Relaxed structures from a DFT study of a Si vacancy near the interface of Si2N2O on Si(001)

They can include metastable forms and reference structures, such as a clean host or a free molecule. Learned potentials proposed many of the starting structures, and made any amorphous part.

A periodic cell (H8N50O25Si160, charge -4), relaxed in r2SCAN:
243
Lattice="11.5491 0 0 0 11.5491 0 -0.0578 0.2343 28.0609" pbc="T T T"
O 7.36 7.588 0.138
N 11.308 0.244 0.174
N 3.479 3.178 0.179
O 6.116 3.008 0.444
Si 6.519 11.518 0.678
Si 9.525 3.965 0.801
Si 1.386 0.339 0.861
Si 5.886 7.624 0.934
Si 1.384 7.777 0.935
Si 9.687 0.141 0.99
Si 2.264 4.022 0.977
Si 10.509 7.844 1.015
Si 5.874 2.021 1.768
Si 1.916 9.84 2.027
Si 5.782 5.646 2.116
Si 9.678 5.93 2.135
Si 5.957 9.685 2.081
Si 9.565 2.104 2.272
Si 1.724 2.164 2.304
Si 2.046 5.958 2.295
Si 9.764 9.72 2.254
Si 3.903 2.1 3.272
Si 3.924 9.834 3.36
Si 7.582 2.124 3.47
Si 7.684 5.982 3.462
Si 0.043 5.814 3.559
Si 3.993 6.015 3.569
Si 7.786 9.698 3.555
Si 0.118 9.794 3.602
Si 11.445 2.084 3.695
Si 3.907 0.211 4.746
Si 7.699 0.158 4.83
Si 3.886 3.986 4.777
Si 7.712 4.043 4.839
Si 0.05 7.805 4.895
Si 7.755 7.813 4.943
Si 3.916 7.945 4.864
Si 0.009 0.136 4.984
Si 11.532 3.99 5.014
Si 5.78 0.141 6.2
Si 2.005 0.17 6.215
Si 1.995 3.963 6.218
Si 5.78 4.002 6.194
Si 1.988 7.851 6.241
Si 9.596 0.132 6.271
Si 9.58 3.995 6.287
Si 9.675 7.834 6.29
Si 5.805 7.871 6.274
Si 1.967 2.068 7.608
Si 5.794 2.077 7.568
Si 9.618 2.062 7.628
Si 1.975 5.889 7.574
Si 5.765 5.9 7.596
Si 9.623 5.901 7.646
Si 1.96 9.787 7.59
Si 5.791 9.797 7.618
Si 9.624 9.766 7.643
Si 0.041 5.861 8.947
Si 0.02 2.06 8.963
Si 3.884 2.072 8.968
Si 7.689 2.057 8.982
Si 3.853 5.864 8.986
Si 7.68 5.88 8.987
Si 0.034 9.78 8.971
Si 3.867 9.772 8.988
Si 7.696 9.775 9.009
Si 0.024 0.155 10.348
Si 3.866 0.169 10.346
Si 0.034 7.796 10.279
Si 3.85 7.803 10.304
Si 7.67 7.812 10.323
Si 7.689 0.162 10.379
Si 3.842 3.95 10.395
Si 0.024 3.959 10.372
Si 7.688 3.952 10.387
Si 9.641 7.771 11.606
Si 9.641 0.144 11.697
Si 1.946 0.205 11.711
Si 5.76 0.16 11.743
Si 9.638 3.926 11.732
Si 1.937 7.8 11.667
Si 5.745 7.757 11.679
Si 1.919 3.933 11.787
Si 5.759 3.911 11.764
Si 9.636 9.69 12.929
Si 1.923 9.777 12.944
Si 9.599 5.891 13.033
Si 5.71 9.704 12.969
Si 5.764 5.843 13.093
Si 1.946 5.902 13.09
Si 1.911 2.033 13.247
Si 5.737 2.035 13.231
Si 9.674 2.014 13.153
Si 7.674 9.559 14.202
Si 3.792 9.708 14.342
Si 0.009 9.832 14.272
Si 11.518 5.996 14.378
Si 7.747 1.956 14.518
Si 3.867 5.821 14.505
Si 7.695 5.796 14.457
Si -0.02 2.047 14.687
Si 3.806 2.001 14.711
Si 7.654 11.39 15.584
Si 3.792 7.814 15.73
Si 7.59 7.76 15.729
Si -0.023 7.996 15.659
Si 0.016 4.183 15.841
Si 7.823 3.902 15.894
Si 3.795 11.457 15.911
Si 11.437 11.495 15.938
Si 3.813 4.019 16.072
Si 9.552 8.217 16.902
Si 5.842 10.671 16.871
Si 1.852 7.857 17.072
Si 5.652 8.171 17.09
Si 9.355 11.107 17.149
Si 5.888 3.654 17.205
Si 9.74 4.428 17.298
Si 1.812 4.639 17.308
Si 1.819 11.09 17.253
O 9.265 0.996 17.995
N 1.682 6.297 18.031
N 1.892 9.431 18
N 9.087 9.585 18.065
N 6.057 2.166 18.26
H 10.06 3.365 18.279
O 1.533 3.493 18.487
Si 9.761 6.578 18.459
O 5.32 7.243 18.471
N 1.913 0.629 18.622
N 6.294 4.669 18.631
Si 6.129 0.458 18.706
N 8.252 7.139 19.112
Si 1.723 2.185 19.414
Si 5.489 5.942 19.449
Si 8.816 1.427 19.474
Si 6.614 3.234 19.493
Si 8.294 8.836 19.488
N 11.014 7.039 19.647
N 4.84 11.16 19.598
Si 3.303 0.304 19.715
Si 1.108 6.543 19.675
Si 1.658 9.424 19.703
N 7.47 0.442 19.865
H 7.915 6.658 19.942
N 3.36 2.007 19.987
N 8.214 2.984 19.953
N 4.086 5.097 19.999
O 6.811 9.341 19.989
O 0.089 9.628 20.095
O 10.09 1.131 20.433
N 2.116 7.88 20.351
N 2.531 10.592 20.629
Si 4.096 3.377 20.674
Si 10.832 8.368 20.749
O 5.693 3.096 20.842
N 1.315 5.3 20.776
Si 5.483 9.955 20.763
N 0.768 2.479 20.908
O 6.23 6.397 20.899
N 9.219 8.784 20.957
Si 2.974 5.438 21.239
N 4.744 8.528 21.505
Si 7.447 0.303 21.579
Si 10.813 2.044 21.564
Si 8.394 3.239 21.664
O 10.005 3.469 21.764
Si 1.292 3.888 21.779
Si 3.077 8.081 21.83
N 3.01 3.844 21.861
N 5.984 11.094 21.981
H 7.668 4.423 22.101
Si 5.897 7.338 22.222
O 11.476 8.093 22.217
Si 2.384 10.723 22.303
N 8.646 10.943 22.349
N 7.99 1.745 22.466
N 3.068 6.53 22.523
Si 8.659 9.255 22.507
N 7.234 8.28 22.849
O 1.018 11.373 22.81
O 3.571 11.634 22.829
N 2.529 9.194 22.987
Si 5.114 0.29 23.226
N 10.7 1.392 23.175
N 5.075 2.011 23.3
Si 9.088 0.702 23.398
H 5.949 2.515 23.37
N 0.726 4.275 23.403
N 5.35 6.275 23.622
Si 11.024 8.016 23.78
H 7.032 8.373 23.844
Si 0.744 1.04 23.855
N 2.098 2.099 23.869
N 9.722 9.144 23.926
Si 3.712 5.907 24.032
N 10.351 6.465 23.962
O 7.721 5.586 24.206
Si 3.775 2.541 24.254
N 3.398 4.252 24.425
Si 11.246 5.099 24.431
Si 1.784 3.627 24.64
Si 2.151 9.303 24.651
N 0.828 8.158 24.846
N 5.514 11.37 24.795
Si 9.109 5.835 24.942
H 1.716 10.637 24.935
N 8.517 11.596 24.909
Si 6.33 5.865 24.968
N 9.87 4.303 25.084
H 5.596 10.405 25.077
Si 9.206 10.07 25.29
O 0.495 0.66 25.402
N 3.174 6.747 25.438
O 3.429 9.258 25.718
N 0.629 5.524 25.846
O 6.415 7.273 25.788
N 4.03 1.951 25.865
Si 1.482 6.957 25.905
O 6.078 4.652 26.045
Si 5.402 0.976 26.062
N 6.835 2.005 26.147
O 8.07 9.243 26.106
N 1.482 3.152 26.257
O 8.869 6.718 26.284
O 10.4 10.496 26.302
Si 8.226 1.013 26.379
N 9.769 1.751 26.354
Si 9.729 3.435 26.534
Si 10.956 0.492 26.561
Si 7.692 7.781 26.656
Si 3.533 7.93 26.679
Si 2.861 2.362 27.084
Si 6.755 3.501 27.071
Si 0.792 4.398 27.239
N 1.957 7.692 27.389
O 5.448 11.639 27.431
N 8.357 3.93 27.462
O 2.318 0.888 27.65
N 10.78 4.01 27.739
H 10.046 8.207 27.659
O 4.686 8.003 27.774
N 8.131 0.309 27.999

A periodic cell (H8N50O25Si160, charge -4), relaxed in r2SCAN:
243
Lattice="11.5491 0 0 0 11.5491 0 -0.0578 0.2343 28.0609" pbc="T T T"
O 7.328 7.584 0.13
N 11.302 0.16 0.189
O 5.954 2.99 0.404
Si 2.809 4.574 0.438
N 2.659 2.75 0.592
Si 6.533 11.504 0.713
Si 1.393 0.023 0.831
Si 9.553 3.987 0.83
Si 1.34 7.618 0.927
Si 5.848 7.616 0.919
Si 9.682 0.106 1
Si 10.481 7.812 1.016
Si 5.984 2.021 1.798
Si 2.108 1.912 2.033
Si 1.923 9.625 2.033
Si 5.724 5.622 2.087
Si 5.967 9.658 2.097
Si 9.665 2.1 2.24
Si 1.953 5.774 2.246
Si 9.632 5.934 2.166
Si 9.767 9.692 2.267
Si 4.054 2.044 3.335
Si 0.148 2.165 3.433
Si 3.935 9.775 3.362
Si 7.699 2.139 3.469
Si 3.911 5.962 3.528
Si 7.628 5.979 3.457
Si 0.007 5.826 3.568
Si 7.797 9.676 3.567
Si 0.135 9.77 3.598
Si 3.964 0.146 4.765
Si 0.127 0.215 4.838
Si 7.749 0.155 4.812
Si 3.92 3.967 4.786
Si 7.741 4.048 4.839
Si 3.917 7.88 4.848
Si 0.041 3.956 4.941
Si 0.053 7.8 4.911
Si 7.762 7.793 4.952
Si 5.84 0.113 6.203
Si 2.044 0.163 6.194
Si 9.697 0.166 6.18
Si 2.019 3.944 6.204
Si 5.812 3.978 6.195
Si 9.638 3.966 6.243
Si 2.001 7.833 6.239
Si 5.809 7.839 6.267
Si 9.688 7.827 6.293
Si 1.988 2.054 7.598
Si 5.816 2.054 7.565
Si 9.648 2.05 7.602
Si 1.997 5.869 7.565
Si 5.791 5.875 7.595
Si 9.665 5.874 7.62
Si 1.985 9.779 7.575
Si 5.821 9.768 7.609
Si 9.68 9.793 7.59
Si 0.067 5.847 8.943
Si 0.04 2.049 8.952
Si 7.719 2.039 8.965
Si 3.903 2.058 8.961
Si 3.874 5.848 8.979
Si 7.718 5.858 8.968
Si 0.061 9.776 8.957
Si 3.892 9.766 8.976
Si 7.744 9.777 8.971
Si 0.04 0.147 10.341
Si 3.88 0.158 10.341
Si 0.052 7.789 10.267
Si 3.868 7.795 10.291
Si 7.71 7.806 10.29
Si 7.708 0.148 10.365
Si 0.041 3.946 10.366
Si 3.858 3.937 10.391
Si 7.71 3.936 10.375
Si 9.661 7.764 11.599
Si 9.655 0.136 11.692
Si 1.959 0.198 11.708
Si 5.777 0.153 11.734
Si 9.654 3.916 11.727
Si 1.954 7.796 11.659
Si 5.774 7.756 11.651
Si 1.934 3.924 11.784
Si 5.779 3.903 11.753
Si 9.643 9.683 12.926
Si 1.928 9.77 12.943
Si 9.608 5.884 13.027
Si 5.721 9.696 12.955
Si 5.779 5.843 13.076
Si 1.955 5.898 13.084
Si 1.918 2.026 13.246
Si 5.748 2.029 13.224
Si 9.681 2.006 13.151
Si 7.678 9.556 14.2
Si 3.801 9.704 14.334
Si 0.012 9.832 14.275
Si -0.025 5.997 14.375
Si 7.752 1.953 14.518
Si 3.879 5.822 14.494
Si 7.701 5.793 14.453
Si -0.016 2.046 14.687
Si 3.814 1.997 14.707
Si 7.648 11.387 15.585
Si 3.788 7.813 15.726
Si 7.585 7.757 15.727
Si -0.03 7.996 15.662
Si 0.011 4.186 15.84
Si 7.818 3.9 15.896
Si 3.796 11.451 15.908
Si 11.432 11.496 15.942
Si 3.814 4.021 16.066
Si 9.541 8.224 16.906
Si 5.838 10.669 16.881
Si 1.847 7.861 17.073
Si 5.645 8.169 17.089
Si 5.882 3.654 17.212
Si 9.343 11.111 17.155
Si 9.733 4.434 17.299
Si 1.809 4.645 17.303
Si 1.817 11.09 17.251
O 9.239 0.993 18.009
N 1.678 6.302 18.032
N 1.887 9.434 18.004
N 9.068 9.592 18.071
N 6.04 2.166 18.268
H 10.052 3.371 18.282
O 1.53 3.493 18.477
Si 9.744 6.586 18.462
O 5.31 7.242 18.47
N 1.913 0.63 18.619
N 6.279 4.666 18.642
Si 6.115 0.459 18.72
N 8.236 7.152 19.119
Si 1.713 2.186 19.405
Si 8.794 1.425 19.489
Si 6.592 3.229 19.506
Si 5.476 5.945 19.453
Si 8.273 8.85 19.498
N 11.002 7.045 19.646
N 4.829 11.167 19.618
Si 3.291 0.311 19.725
Si 1.098 6.549 19.674
Si 1.648 9.432 19.708
N 7.444 0.449 19.89
H 7.897 6.668 19.946
N 3.345 2.014 19.993
N 8.194 2.985 19.959
N 4.077 5.098 20.011
O 6.796 9.357 20.026
O 0.078 9.634 20.098
O 10.068 1.132 20.446
N 2.102 7.887 20.357
N 2.516 10.602 20.64
Si 4.08 3.38 20.687
Si 10.817 8.374 20.747
N 1.308 5.298 20.767
Si 5.466 9.978 20.801
N 0.752 2.476 20.893
O 5.675 3.083 20.861
O 6.213 6.411 20.9
N 9.207 8.801 20.96
Si 2.96 5.441 21.246
N 4.725 8.544 21.529
Si 7.414 0.326 21.608
Si 10.797 2.055 21.566
Si 8.375 3.251 21.668
O 9.986 3.48 21.757
Si 1.283 3.878 21.762
Si 3.055 8.096 21.84
N 2.999 3.849 21.879
N 5.946 11.134 22.029
H 7.654 4.442 22.095
Si 5.882 7.346 22.226
O 11.451 8.082 22.215
Si 2.362 10.743 22.314
N 8.617 10.958 22.365
N 7.968 1.766 22.486
N 3.048 6.54 22.524
Si 8.637 9.269 22.507
O 1.004 11.419 22.807
O 3.542 11.661 22.846
N 7.217 8.288 22.851
N 2.496 9.21 22.996
N 10.68 1.416 23.181
Si 5.071 0.322 23.29
Si 9.073 0.72 23.406
N 5.039 2.041 23.438
N 0.677 4.23 23.357
H 5.912 2.548 23.493
N 5.34 6.262 23.614
Si 10.987 8.005 23.773
H 7.01 8.391 23.845
Si 0.726 1.073 23.869
N 2.078 2.131 23.946
N 9.699 9.147 23.922
Si 3.7 5.927 24.029
N 10.306 6.454 23.952
O 7.702 5.568 24.216
Si 3.721 2.583 24.373
Si 11.195 5.069 24.359
N 3.351 4.293 24.477
Si 1.719 3.706 24.694
Si 2.093 9.303 24.659
N 0.786 8.134 24.836
H 1.61 10.623 24.921
N 5.41 11.394 24.877
N 8.508 11.616 24.923
Si 9.084 5.825 24.959
Si 6.31 5.858 24.97
N 9.852 4.298 25.111
H 5.349 10.432 25.183
Si 9.178 10.072 25.286
O 0.442 0.652 25.397
N 3.175 6.815 25.396
N 0.726 5.425 25.686
O 6.391 7.268 25.783
O 3.35 9.305 25.752
Si 1.484 6.925 25.851
N 3.967 2.031 26.04
Si 5.347 1.011 26.146
O 6.078 4.649 26.06
O 8.039 9.243 26.094
N 6.811 2.003 26.186
N 1.404 3.103 26.29
O 8.847 6.718 26.291
O 10.373 10.473 26.302
Si 8.212 1.016 26.402
N 9.764 1.751 26.42
Si 10.934 0.464 26.576
Si 9.755 3.441 26.578
Si 7.664 7.783 26.652
Si 3.485 7.954 26.685
Si 2.596 2.142 27.122
Si 6.747 3.504 27.097
Si 0.856 4.464 27.245
N 1.9 7.667 27.355
O 2.228 0.587 27.527
N 8.359 3.912 27.512
O 5.411 11.662 27.505
H 10.004 8.202 27.668
N 10.822 4.085 27.758
O 4.654 8.065 27.763
N 8.125 0.278 28.008

A periodic cell (H8N50O25Si160, charge -2), relaxed in r2SCAN:
243
Lattice="11.5491 0 0 0 11.5491 0 -0.0578 0.2343 28.0609" pbc="T T T"
O 7.345 7.636 0.146
N 11.274 0.247 0.207
N 3.561 2.846 0.311
O 6.069 3.267 0.343
Si 6.373 0.149 0.656
Si 9.525 3.945 0.833
Si 1.344 0.245 0.897
Si 1.38 7.707 0.943
Si 5.877 7.745 0.945
Si 9.633 0.174 1.024
Si 10.497 7.83 1.03
Si 2.302 3.863 1.078
Si 5.048 2.255 1.177
Si 5.737 5.759 2.131
Si 1.894 9.768 2.065
Si 5.941 9.817 2.101
Si 9.658 5.918 2.15
Si 9.452 2.099 2.337
Si 2.051 5.887 2.315
Si 9.736 9.72 2.253
Si 1.676 2.05 2.391
Si 3.883 2.129 3.347
Si 7.385 2.015 3.414
Si 3.911 9.84 3.384
Si 7.662 5.925 3.481
Si 0.026 5.783 3.574
Si 3.972 6.029 3.612
Si 7.771 9.7 3.581
Si 0.083 9.775 3.62
Si 11.358 2.078 3.714
Si 3.925 0.209 4.769
Si 7.683 3.929 4.794
Si 3.868 4.005 4.826
Si 7.737 0.163 4.854
Si 0.03 7.786 4.906
Si 7.732 7.782 4.933
Si 3.89 7.959 4.894
Si 0 0.125 4.998
Si 11.509 3.974 5.039
Si 5.807 0.123 6.212
Si 2.006 0.173 6.218
Si 1.972 3.966 6.242
Si 5.787 3.986 6.201
Si 9.603 0.1 6.306
Si 9.535 3.972 6.279
Si 9.65 7.807 6.299
Si 1.963 7.855 6.263
Si 5.795 7.857 6.285
Si 9.609 2.048 7.638
Si 1.959 2.063 7.622
Si 5.786 2.064 7.576
Si 1.959 5.887 7.595
Si 5.76 5.881 7.607
Si 1.946 9.791 7.608
Si 5.787 9.785 7.633
Si 9.604 5.871 7.655
Si 9.627 9.738 7.671
Si 0.01 2.05 8.968
Si 7.68 2.047 8.988
Si 3.877 2.064 8.973
Si 0.026 5.845 8.958
Si 3.848 5.856 8.991
Si 7.671 5.87 9.004
Si 0.03 9.763 8.996
Si 3.86 9.765 8.998
Si 7.689 9.764 9.024
Si 0.031 7.774 10.289
Si 3.845 7.795 10.308
Si 7.666 7.804 10.333
Si 0.011 0.147 10.352
Si 3.858 0.168 10.353
Si 7.682 0.157 10.387
Si 0.017 3.941 10.379
Si 3.837 3.942 10.401
Si 7.68 3.937 10.395
Si 9.638 7.765 11.611
Si 9.635 0.139 11.712
Si 1.935 0.196 11.717
Si 9.631 3.922 11.747
Si 1.936 7.788 11.674
Si 5.74 7.756 11.688
Si 5.749 0.155 11.76
Si 1.912 3.928 11.803
Si 5.752 3.91 11.78
Si 9.639 9.683 12.934
Si 1.918 9.765 12.945
Si 9.593 5.891 13.04
Si 5.707 9.7 12.977
Si 5.761 5.844 13.103
Si 1.935 5.902 13.102
Si 5.734 2.034 13.247
Si 9.669 2.009 13.17
Si 1.904 2.024 13.256
Si 7.679 9.555 14.195
Si 3.782 9.709 14.337
Si 0.011 9.838 14.275
Si 11.506 6.008 14.382
Si 7.746 1.954 14.523
Si 3.862 5.823 14.501
Si 7.692 5.795 14.458
Si 3.799 1.998 14.706
Si -0.021 2.054 14.687
Si 7.663 11.376 15.586
Si 3.778 7.815 15.729
Si 7.602 7.76 15.731
Si -0.02 8.009 15.668
Si 0.006 4.203 15.847
Si 7.822 3.903 15.9
Si 3.793 11.448 15.914
Si 11.441 11.501 15.941
Si 3.809 4.021 16.076
Si 9.556 8.225 16.916
Si 5.847 10.69 16.881
Si 1.849 7.868 17.091
Si 5.652 8.169 17.078
Si 5.889 3.681 17.218
Si 9.362 11.118 17.163
Si 9.74 4.426 17.319
Si 1.803 4.644 17.329
Si 1.819 11.099 17.272
O 9.278 1.013 17.988
N 1.685 6.303 18.035
N 1.89 9.44 18.005
N 9.1 9.593 18.064
N 6.062 2.19 18.248
H 10.082 3.356 18.281
O 1.513 3.493 18.486
Si 9.766 6.582 18.471
O 5.323 7.267 18.459
N 1.915 0.646 18.623
N 6.297 4.696 18.626
Si 6.136 0.484 18.709
N 8.259 7.152 19.111
Si 1.719 2.197 19.431
Si 8.831 1.451 19.472
Si 6.625 3.256 19.49
Si 5.49 5.967 19.451
Si 8.301 8.849 19.496
N 11.018 7.043 19.649
N 4.837 11.174 19.573
Si 3.305 0.322 19.72
Si 1.115 6.547 19.693
Si 1.66 9.435 19.716
N 7.483 0.462 19.854
N 8.224 3.007 19.945
H 7.912 6.672 19.938
N 3.363 2.027 19.984
N 4.093 5.117 20.003
O 6.81 9.357 19.958
O 0.089 9.632 20.097
O 10.101 1.153 20.431
N 2.119 7.89 20.357
N 2.529 10.61 20.632
Si 4.105 3.392 20.68
Si 5.485 9.972 20.744
O 5.703 3.11 20.832
N 1.328 5.301 20.785
Si 10.835 8.373 20.758
N 0.779 2.487 20.923
O 6.243 6.433 20.88
N 9.223 8.802 20.96
Si 2.985 5.454 21.253
N 4.743 8.552 21.492
Si 7.461 0.321 21.573
Si 10.816 2.062 21.576
Si 8.399 3.26 21.664
O 10.01 3.49 21.763
Si 1.314 3.888 21.802
Si 3.08 8.102 21.842
N 3.034 3.861 21.879
N 5.986 11.123 21.939
H 7.668 4.443 22.096
Si 5.908 7.374 22.204
O 11.474 8.086 22.223
Si 2.38 10.75 22.309
N 8.65 10.963 22.361
N 7.993 1.764 22.46
N 3.074 6.549 22.534
Si 8.671 9.277 22.516
N 7.234 8.322 22.837
O 1.024 11.414 22.824
O 3.568 11.677 22.803
N 2.526 9.22 22.996
Si 5.118 0.325 23.177
N 10.697 1.418 23.188
N 5.066 2.043 23.288
Si 9.086 0.726 23.413
H 5.935 2.554 23.37
N 0.743 4.278 23.411
N 5.374 6.305 23.586
Si 11.041 8.02 23.793
H 7.022 8.414 23.831
Si 0.74 1.076 23.875
N 2.083 2.148 23.902
N 9.74 9.156 23.932
Si 3.747 5.926 24.032
N 10.393 6.473 24.017
Si 3.758 2.551 24.245
O 7.779 5.676 24.162
Si 11.26 5.085 24.434
N 3.424 4.272 24.461
Si 1.799 3.7 24.716
Si 2.128 9.306 24.663
N 5.563 11.373 24.714
Si 6.376 5.924 24.912
N 0.851 8.11 24.854
H 1.613 10.612 24.94
N 8.53 11.62 24.931
Si 9.133 5.86 24.974
H 5.759 10.417 24.966
N 9.887 4.321 25.117
Si 9.217 10.088 25.297
O 0.49 0.691 25.424
N 3.23 6.772 25.441
O 3.385 9.298 25.744
N 4.031 1.879 25.843
N 0.781 5.392 25.815
O 6.421 7.308 25.774
O 6.14 4.679 25.939
Si 1.536 6.908 25.896
Si 5.44 0.938 26.001
N 6.829 2.026 26.142
O 8.083 9.263 26.111
N 1.57 3.083 26.333
O 8.859 6.726 26.318
O 10.41 10.5 26.316
Si 8.225 1.044 26.41
N 9.779 1.766 26.381
Si 10.953 0.496 26.585
Si 9.762 3.447 26.562
Si 7.686 7.809 26.667
Si 3.536 7.966 26.688
Si 6.789 3.563 27.001
Si 2.856 2.162 27.06
Si 0.86 4.311 27.299
O 5.498 11.528 27.316
N 1.966 7.639 27.397
N 8.386 3.94 27.464
O 2.29 0.738 27.667
H 10.058 8.188 27.669
N 10.822 4.026 27.778
O 4.682 8.083 27.783
N 8.063 0.414 28.051

A periodic cell (H8N50O25Si160, charge -1, net moment 1 μB), relaxed in r2SCAN:
243
Lattice="11.5491 0 0 0 11.5491 0 -0.0578 0.2343 28.0609" pbc="T T T"
O 7.348 7.659 0.126
N 11.272 0.248 0.202
N 3.559 2.855 0.299
O 6.056 3.376 0.413
Si 6.382 0.173 0.635
Si 9.538 3.935 0.84
Si 1.341 0.246 0.886
Si 1.386 7.717 0.931
Si 5.89 7.851 0.888
Si 9.636 0.173 1.019
Si 10.506 7.837 1.02
Si 2.278 3.845 1.062
Si 5.045 2.271 1.161
Si 9.698 5.912 2.136
Si 1.893 9.77 2.058
Si 5.94 9.869 2.117
Si 9.744 9.72 2.247
Si 9.461 2.091 2.342
Si 2.036 5.875 2.283
Si 5.787 6.016 2.31
Si 1.676 2.039 2.389
Si 3.883 2.107 3.336
Si 7.396 1.996 3.416
Si 3.903 9.836 3.381
Si 7.769 5.89 3.539
Si 0.041 5.769 3.58
Si 7.784 9.696 3.576
Si 0.088 9.768 3.618
Si 11.364 2.062 3.718
Si 3.903 5.979 3.652
Si 3.932 0.197 4.774
Si 7.697 3.883 4.821
Si 3.878 3.952 4.848
Si 7.745 0.15 4.862
Si 0.04 7.778 4.899
Si 7.739 7.791 4.946
Si 3.904 7.954 4.891
Si 0.008 0.113 5.001
Si 11.519 3.956 5.041
Si 5.814 0.11 6.215
Si 2.012 0.162 6.22
Si 5.798 3.971 6.218
Si 9.612 0.088 6.31
Si 1.973 3.945 6.253
Si 9.554 3.955 6.294
Si 1.97 7.837 6.26
Si 5.8 7.839 6.291
Si 9.666 7.794 6.303
Si 1.964 2.046 7.632
Si 5.793 2.046 7.586
Si 9.618 2.03 7.648
Si 1.969 5.872 7.597
Si 5.765 5.868 7.616
Si 1.962 9.778 7.605
Si 5.791 9.774 7.636
Si 9.61 5.858 7.66
Si 9.632 9.727 7.672
Si 0.016 2.036 8.977
Si 7.688 2.035 8.994
Si 3.883 2.052 8.98
Si 0.034 5.832 8.96
Si 3.853 5.845 8.998
Si 7.678 5.86 9.009
Si 0.04 9.746 8.991
Si 3.867 9.752 9.002
Si 7.695 9.751 9.026
Si 0.038 7.762 10.289
Si 3.85 7.784 10.312
Si 7.67 7.793 10.337
Si 0.017 0.131 10.352
Si 7.687 0.144 10.39
Si 3.864 0.156 10.357
Si 0.022 3.93 10.382
Si 3.842 3.931 10.405
Si 7.685 3.926 10.399
Si 9.644 7.755 11.611
Si 9.64 0.126 11.712
Si 1.94 0.185 11.719
Si 9.636 3.914 11.749
Si 5.744 7.747 11.691
Si 1.94 7.779 11.676
Si 5.754 0.145 11.763
Si 1.917 3.92 11.805
Si 5.756 3.901 11.783
Si 9.642 9.672 12.935
Si 1.921 9.756 12.947
Si 9.596 5.882 13.041
Si 5.71 9.691 12.979
Si 5.764 5.836 13.106
Si 1.938 5.893 13.104
Si 5.737 2.026 13.248
Si 9.674 1.999 13.168
Si 1.906 2.015 13.256
Si 7.682 9.546 14.195
Si 3.785 9.703 14.337
Si 0.012 9.832 14.275
Si 11.508 6.002 14.383
Si 7.749 1.947 14.522
Si 3.864 5.817 14.501
Si 7.696 5.787 14.459
Si -0.019 2.049 14.688
Si 3.801 1.992 14.705
Si 7.665 11.369 15.582
Si 3.779 7.809 15.728
Si 7.602 7.753 15.731
Si -0.02 8.004 15.668
Si 0.006 4.199 15.847
Si 7.824 3.896 15.9
Si 3.794 11.443 15.912
Si 11.441 11.496 15.939
Si 3.807 4.015 16.073
Si 9.555 8.221 16.914
Si 5.849 10.684 16.877
Si 1.849 7.866 17.09
Si 5.652 8.166 17.075
Si 5.887 3.679 17.214
Si 9.362 11.116 17.161
Si 9.74 4.423 17.321
Si 1.802 4.643 17.328
Si 1.819 11.097 17.268
O 9.274 1.012 17.983
N 1.683 6.302 18.033
N 1.891 9.44 18.002
N 9.098 9.591 18.061
N 6.058 2.189 18.245
H 10.086 3.352 18.281
O 1.511 3.494 18.486
Si 9.763 6.581 18.471
O 5.321 7.268 18.458
N 1.914 0.645 18.619
N 6.291 4.695 18.621
Si 6.135 0.483 18.703
N 8.256 7.152 19.112
Si 1.717 2.196 19.427
Si 5.485 5.966 19.447
Si 8.826 1.452 19.466
Si 6.619 3.256 19.486
Si 8.298 8.849 19.491
N 11.015 7.049 19.647
N 4.836 11.174 19.566
Si 3.305 0.323 19.713
Si 1.11 6.551 19.688
Si 1.66 9.438 19.713
N 7.48 0.463 19.85
N 8.22 3.009 19.938
H 7.908 6.673 19.938
N 3.36 2.027 19.985
N 4.087 5.118 19.999
O 6.807 9.357 19.956
O 0.091 9.639 20.096
O 10.095 1.154 20.428
N 2.116 7.891 20.354
N 2.533 10.613 20.63
Si 4.1 3.394 20.675
Si 5.48 9.972 20.737
O 5.698 3.112 20.83
N 1.321 5.305 20.783
Si 10.832 8.381 20.753
N 0.774 2.488 20.921
O 6.237 6.43 20.879
N 9.221 8.811 20.956
Si 2.979 5.456 21.247
N 4.739 8.553 21.491
Si 7.454 0.326 21.568
Si 10.81 2.066 21.568
Si 8.396 3.268 21.654
O 10.007 3.494 21.759
Si 1.306 3.893 21.793
Si 3.075 8.103 21.836
N 3.026 3.863 21.875
N 5.979 11.124 21.935
H 7.667 4.452 22.086
Si 5.903 7.375 22.198
O 11.468 8.092 22.221
Si 2.378 10.751 22.305
N 8.639 10.97 22.365
N 7.985 1.773 22.455
N 3.067 6.55 22.531
Si 8.665 9.283 22.509
N 7.231 8.321 22.834
O 1.018 11.412 22.817
O 3.564 11.666 22.83
N 2.516 9.219 22.99
Si 5.119 0.324 23.176
N 10.691 1.423 23.183
N 5.065 2.042 23.282
H 5.93 2.563 23.33
Si 9.078 0.739 23.404
N 0.736 4.282 23.413
N 5.366 6.305 23.587
Si 11.033 8.027 23.788
H 7.009 8.427 23.824
Si 0.732 1.074 23.864
N 2.081 2.142 23.893
N 9.733 9.165 23.93
Si 3.739 5.925 24.023
N 10.385 6.478 24.011
Si 3.757 2.551 24.23
O 7.765 5.667 24.171
Si 11.255 5.092 24.437
N 3.42 4.271 24.457
Si 1.798 3.686 24.693
Si 2.12 9.315 24.652
N 5.581 11.388 24.716
Si 6.363 5.929 24.915
N 0.842 8.121 24.853
H 1.611 10.62 24.941
N 8.522 11.644 24.932
Si 9.126 5.867 24.966
H 5.797 10.436 24.966
N 9.879 4.329 25.122
Si 9.21 10.107 25.285
O 0.48 0.7 25.419
N 3.219 6.77 25.437
O 3.385 9.304 25.73
N 4.022 1.88 25.835
N 0.753 5.416 25.831
O 6.411 7.321 25.769
Si 1.524 6.92 25.891
Si 5.431 0.944 26.004
O 6.129 4.705 25.975
O 8.07 9.285 26.099
N 6.807 2.046 26.2
N 1.562 3.093 26.319
O 8.855 6.74 26.31
O 10.396 10.511 26.317
Si 8.216 1.06 26.413
N 9.769 1.778 26.395
Si 10.944 0.505 26.577
Si 9.751 3.459 26.565
Si 7.687 7.825 26.638
Si 3.529 7.972 26.664
Si 2.846 2.169 27.043
Si 6.775 3.597 27.043
Si 0.849 4.32 27.28
O 5.489 11.524 27.318
N 1.969 7.651 27.392
N 8.381 3.95 27.489
O 2.287 0.748 27.662
H 10.064 8.178 27.659
N 10.82 4.025 27.78
O 4.674 8.083 27.772
N 8.061 0.411 28.053
